Simulation summary

Formula  Space group  Case  Functional  Remark  Magnetic moment [Bohr magnetons per atom]
MnPdNi  C2/m  P = 7.5 GPa  DFT-PBEsol  -  1.4
C12H12Br2Cl2CuN2  P-1  -  r²SCAN+D3(BJ)  -  0.0
HoCo3Cu2  P6/mmm  -  DFT-PBEsol  -  1.3
PdPtFe6  P-6m2  -  HSEsol  -  2.4
BaInVF6  P312  -  DFT-PBEsol  -  0.2
V3Mn4Si  Pmmm  -  DFT-r2SCAN  doubtful  0.6
FeZnPb2O6  R3  -  AM05+U  -  0.4
Y2ScFe9  R-3m  -  DFT-PBEsol  -  1.1
NiTa2Cl12  P-1  -  DFT-PBEsol  -  0.1
Cr4AgCdSe8  F-43m  -  DFT-r2SCAN  -  0.8
Co4AuGa5  P4/mmm  -  DFT-r2SCAN  -  0.2
Y2Co5P2  P4/mmm  (001) biaxial strain, ε = +1.5%  optB86b-vdW  -  0.1
Gd2CN2O2  P-3m1  (0001) biaxial strain, ε = +1.5%  DFT-PBEsol  -  2.0
Re4Fe2PtPd3  P4mm  -  DFT-PBEsol  -  0.4
FePd6Sb  P4/mmm  (001) biaxial strain, ε = +3%  DFT (LDA)  -  0.5
Rh4PtNi  Pm  -  HSEsol  -  1.2
Y3CoGaS7  P63  in the ferromagnetic phase  DFT-HSE06  -  0.2
Fe7Pt  Cmmm  -  DFT-PBEsol  -  2.1
CuFeBr2I2  P1  (010) biaxial strain, ε = -1%  DFT-r2SCAN  -  0.0
K2CrSe2  Ibam  -  r²SCAN+rVV10  not the ground state  0.8
MnRh5Cu2  I4/mmm  -  DFT-r2SCAN  -  0.3
Pd6NiAg  P4/mmm  -  vdW-DF2  doubtful  0.2
MnI3  P63/mcm  spins parallel  rev-vdW-DF2+SOC  -  1.0
CaPdMn  Imma  -  DFT-HSE06  not the ground state  1.4